| Compound | Space group | Functional | Remark | net magnetization [μB/atom] |
|---|---|---|---|---|
| double perovskite AlLiNa2H6 | - | r²SCAN | - | 0.0 |
| Fe4MnTi | P3m1, #156 | r²SCAN | - | 2.0 |
| AlFe4Zr | F-43m, #216 | r²SCAN | - | 1.2 |
| Cu2GeTe2Se | Cc, #9 | r²SCAN | - | 0.0 |
| PbZr4C3 | R-3m, #166 | r²SCAN | - | 0.0 |
| BaFe2(SeO3)4 | P2/c | HSE06 | - | 0.0 |
| Mg3Zn | P63/mmc | r²SCAN | - | 0.0 |
| In5Ir | I4/mcm, #140 | r2SCAN+rVV10 | - | 0.0 |
| Cr2YSi2C | P4/mmm, #123 | r²SCAN | - | 0.0 |
| Mo5As4 | I4/m, #87 | r²SCAN | - | 0.0 |
| Mg2Si5N8 | Cc, #9 | r²SCAN | - | 0.0 |
| Rh3Y2Ge5 | Ibam, #72 | r²SCAN | the magnetic order is undecided | 0.0 |
| MnMg4Te4Se | I-4, #82 | HSE06 | the magnetic order is undecided | 0.0 |
| KFe2Al3Si2O12H2 | P1, #1 | r²SCAN | - | 0.0 |
| Sc2GeSb | R-3m, #166 | r²SCAN | - | 0.0 |
| CaSi7P10 | P1, #1 | r²SCAN | - | 0.0 |
| LaPtCuGe2 | P4/nmm | r²SCAN | - | 0.0 |
| CaInP | P4/nmm | r2SCAN+rVV10 | - | 0.0 |
| Al5C3N | P6_3mc, #186 | r²SCAN | - | 0.0 |
| Ga2Ti6P | P-62m, #189 | r²SCAN | - | 0.0 |
| TiBa2OF6 | Cc, #9 | r²SCAN | - | 0.0 |
| pilsenite (Bi4Te3) | R-3m | rev-vdW-DF2 | - | 0.0 |
| TiCr2O5 | Cmcm, #63 | r²SCAN | the magnetic order is undecided | 0.8 |
| LiAu7Al2 | I4/mmm | r²SCAN | - | 0.0 |
| MnCa2F6 | P-3m1, #164 | HSE06 | - | 0.0 |
| InZnSbTe | R3m, #160 | r2SCAN+rVV10 | - | 0.0 |
| barium manganese arsenide | I4/mmm, #139 | r²SCAN | - | 0.0 |
| Fe6Zn | R-3m | r²SCAN | - | 2.2 |
| RuNa4O4 | P-1, #2 | r²SCAN | - | 0.0 |
| SnWO4 | Pnna | r²SCAN | - | 0.0 |
| Ga8Cu3Mg3 | Immm, #71 | r²SCAN | - | 0.0 |
| Li3N | P6/mmm | r²SCAN | - | 0.0 |